monoclinic distrontium silicate
functional: DFT (r2SCAN)
max. principal κ$_{L}$ (300 K, BTE, r2SCAN): 2.33 W/m·K

Mg$_{2}$CdZnS$_{4}$ (Pmn2$_{1}$), temperature: 300
functional: DFT (r2SCAN)
max. principal κ$_{L}$ (300 K, BTE, r2SCAN): 9.73 W/m·K
Tr(κ$_{L}$)/3 of the isotopically pure material at room temperature (BTE, r2SCAN functional): 8.37 W/m·K
4-phonon to total scattering rate ratio for heat-carrying modes (phonon BTE, r2SCAN, 300 K): 10.3 %
r2SCAN BTE mean free path Λ$_{50}$ at 50% thermal conductivity accumulation at room temperature: 172.1 nm
phononic thermal conductivity κ$_{ph}$ parallel to the crystallographic a axis at room temperature from the BTE at the r2SCAN level: 9.73 W/m·K
b-axis κ$_{l}$ at room temperature obtained by solving the BTE with the r²SCAN functional: 6.55 W/m·K

La2Hf2O5S2 (I4/mmm)
functional: DFT (r2SCAN)
max. principal κ$_{L}$ (300 K, BTE, r2SCAN): 11.90 W/m·K

Cu$_{4}$TiSe$_{4}$ (P-43m), temperature: 300
functional: DFT (r2SCAN)
max. principal κ$_{L}$ (300 K, BTE, r2SCAN): 3.37 W/m·K
Tr(κ$_{L}$)/3 of the isotopically pure material at room temperature (BTE, r2SCAN functional): 3.39 W/m·K
4-phonon to total scattering rate ratio for heat-carrying modes (phonon BTE, r2SCAN, 300 K): 12.7 %
r2SCAN BTE mean free path Λ$_{50}$ at 50% thermal conductivity accumulation at room temperature: 106.5 nm
phononic thermal conductivity κ$_{ph}$ parallel to the crystallographic a axis at room temperature from the BTE at the r2SCAN level: 3.37 W/m·K
b-axis κ$_{l}$ at room temperature obtained by solving the BTE with the r²SCAN functional: 3.37 W/m·K

Ag$_{2}$MgSiS$_{4}$ (I-42m)
functional: DFT (r2SCAN)
max. principal κ$_{L}$ (300 K, BTE, r2SCAN): 1.38 W/m·K

AgGa$_{2}$AsSe$_{2}$ (I-4m2)
functional: r²SCAN+rVV10
max. principal κ$_{L}$ (300 K, BTE, r2SCAN): 2.23 W/m·K

tricalcium uranate (Ca$_{3}$UO$_{6}$) (R-3)
functional: DFT (r2SCAN)
max. principal κ$_{L}$ (300 K, BTE, r2SCAN): 6.32 W/m·K

digallium tritelluride (Ga$_{2}$Te$_{3}$) (Cc)
functional: r²SCAN+rVV10
max. principal κ$_{L}$ (300 K, BTE, r2SCAN): 3.72 W/m·K

rock-salt calcium polonide
functional: DFT (r2SCAN)
max. principal κ$_{L}$ (300 K, BTE, r2SCAN): 8.04 W/m·K
ratio of polycrystalline to single-crystal lattice thermal conductivity for 50 nm grains at room temperature in r2SCAN: 41.9 %

CaY$_{2}$Te$_{4}$ (P2/m)
functional: r²SCAN+rVV10
max. principal κ$_{L}$ (300 K, BTE, r2SCAN): 4.71 W/m·K

ordered Hf$_{0.75}$Ti$_{0.25}$O$_{2}$ (P-1)
functional: DFT (r2SCAN)
max. principal κ$_{L}$ (300 K, BTE, r2SCAN): 5.09 W/m·K

PdTeBr$_{2}$ (P-1)
functional: r²SCAN+rVV10
max. principal κ$_{L}$ (300 K, BTE, r2SCAN): 2.58 W/m·K

ordered Mg$_{0.25}$Zn$_{0.75}$Te (I-42m)
functional: r²SCAN+rVV10
max. principal κ$_{L}$ (300 K, BTE, r2SCAN): 13.15 W/m·K

Mg$_{2}$Cd$_{3}$SeS$_{4}$ (I-4m2)
functional: DFT (r2SCAN)
max. principal κ$_{L}$ (300 K, BTE, r2SCAN): 8.60 W/m·K

chalcopyrite cadmium silicon diarsenide (I-42d)
functional: DFT (r2SCAN)
max. principal κ$_{L}$ (300 K, BTE, r2SCAN): 7.99 W/m·K

post-perovskite magnesium metasilicate
functional: DFT (r2SCAN)
max. principal κ$_{L}$ (300 K, BTE, r2SCAN): 25.45 W/m·K
increase in κ$_{L}$ from natural abundance to isotopically pure at room temperature in r2SCAN: 1.91 %

Mg$_{2}$InAsN$_{4}$ (Pmn2$_{1}$)
functional: DFT (r2SCAN)
max. principal κ$_{L}$ (300 K, BTE, r2SCAN): 40.35 W/m·K

ordered Cd$_{0.8}$Zn$_{0.2}$Se (I-4), temperature: 300, grain: 50
functional: r²SCAN+rVV10
max. principal κ$_{L}$ (300 K, BTE, r2SCAN): 4.89 W/m·K
Tr(κ$_{L}$)/3 of the isotopically pure material at room temperature (BTE, r2SCAN functional): 4.67 W/m·K
4-phonon to total scattering rate ratio for heat-carrying modes (phonon BTE, r2SCAN, 300 K): 25.1 %
r2SCAN BTE mean free path Λ$_{50}$ at 50% thermal conductivity accumulation at room temperature: 149.2 nm
phononic thermal conductivity κ$_{ph}$ parallel to the crystallographic a axis at room temperature from the BTE at the r2SCAN level: 4.89 W/m·K
b-axis κ$_{l}$ at room temperature obtained by solving the BTE with the r²SCAN functional: 4.89 W/m·K

Ba$_{2}$(CN$_{2}$)F$_{2}$ (Cmce), temperature: 300
functional: DFT (r2SCAN)
max. principal κ$_{L}$ (300 K, BTE, r2SCAN): 2.87 W/m·K
Tr(κ$_{L}$)/3 of the isotopically pure material at room temperature (BTE, r2SCAN functional): 2.53 W/m·K
4-phonon to total scattering rate ratio for heat-carrying modes (phonon BTE, r2SCAN, 300 K): 17.5 %
r2SCAN BTE mean free path Λ$_{50}$ at 50% thermal conductivity accumulation at room temperature: 25.0 nm
phononic thermal conductivity κ$_{ph}$ parallel to the crystallographic a axis at room temperature from the BTE at the r2SCAN level: 1.92 W/m·K
b-axis κ$_{l}$ at room temperature obtained by solving the BTE with the r²SCAN functional: 2.79 W/m·K

chalcopyrite-type zinc silicon diphosphide
functional: r²SCAN+rVV10
max. principal κ$_{L}$ (300 K, BTE, r2SCAN): 28.81 W/m·K
gain in phonon thermal conductivity at room temperature on removing isotope scattering (r2SCAN with a dispersion correction): 3.6 %

SrAlSiN3 (Cc), temperature: 300
functional: DFT (r2SCAN)
max. principal κ$_{L}$ (300 K, BTE, r2SCAN): 20.98 W/m·K
Tr(κ$_{L}$)/3 of the isotopically pure material at room temperature (BTE, r2SCAN functional): 18.48 W/m·K
4-phonon to total scattering rate ratio for heat-carrying modes (phonon BTE, r2SCAN, 300 K): 5.1 %
r2SCAN BTE mean free path Λ$_{50}$ at 50% thermal conductivity accumulation at room temperature: 277.1 nm
phononic thermal conductivity κ$_{ph}$ parallel to the crystallographic a axis at room temperature from the BTE at the r2SCAN level: 18.09 W/m·K
b-axis κ$_{l}$ at room temperature obtained by solving the BTE with the r²SCAN functional: 16.40 W/m·K

InGaAsP (R3m)
functional: r²SCAN+rVV10
max. principal κ$_{L}$ (300 K, BTE, r2SCAN): 22.52 W/m·K

BaMg$_{2}$O$_{3}$ (Cmc2$_{1}$), temperature: 300
functional: DFT (r2SCAN)
max. principal κ$_{L}$ (300 K, BTE, r2SCAN): 6.40 W/m·K
Tr(κ$_{L}$)/3 of the isotopically pure material at room temperature (BTE, r2SCAN functional): 5.68 W/m·K
4-phonon to total scattering rate ratio for heat-carrying modes (phonon BTE, r2SCAN, 300 K): 9.5 %
r2SCAN BTE mean free path Λ$_{50}$ at 50% thermal conductivity accumulation at room temperature: 41.1 nm
phononic thermal conductivity κ$_{ph}$ parallel to the crystallographic a axis at room temperature from the BTE at the r2SCAN level: 5.27 W/m·K
b-axis κ$_{l}$ at room temperature obtained by solving the BTE with the r²SCAN functional: 5.14 W/m·K

ordered MgSe$_{0.5}$S$_{0.5}$ (R3m)
functional: r²SCAN+rVV10
max. principal κ$_{L}$ (300 K, BTE, r2SCAN): 21.49 W/m·K